Calculated properties

compound & space group & theory & formation energy from the elements [eV atom⁻¹] \\
\hline
tetragonal LaPdBi$_{2}$ & P4/nmm & r²SCAN+rVV10 & -0.82 \\